Calculated properties

Calculations on acetylacetone (enol) adsorbed on amorphous SiO2 surface bearing 4.1 OH groups per nm² (1.45 nm² cell) with transition-state theory on optB88-vdW//r²SCAN+rVV10 (remark: not checked against measurements; one patch of a glass that a learned potential made; the slab has a lower form) yield an Arrhenius activation energy of molecular desorption at 250 °C of 1.23 eV, a log10 of the molecular desorption rate constant in s⁻¹ at 150 °C of 3.5, a log10 of the molecular desorption rate constant in s⁻¹ at 250 °C of 6.3, a log10 of the molecular desorption rate constant in s⁻¹ at 350 °C of 8.2 and a log10 of the molecular desorption rate constant in s⁻¹ at 450 °C of 9.5. With transition-state theory on optB88-vdW//r²SCAN+rVV10, we obtain for tricarbonyl(2,3-dimethylbutadiene)ruthenium adsorbed on a full inhibitor layer of aniline (bound by aniline → C6H6N* + ½ H2; 1.9 per nm²), less one molecule per cell, on bare Ru(0001) surface (1.57 nm² cell) (remark: not checked against measurements; with estimated vibrations) an Arrhenius activation energy of molecular desorption at 250 °C of 3.48 eV, a log10 of the molecular desorption rate constant in s⁻¹ at 150 °C of -21.6, a log10 of the molecular desorption rate constant in s⁻¹ at 250 °C of -13.7 and a log10 of the molecular desorption rate constant in s⁻¹ at 350 °C of -8.3.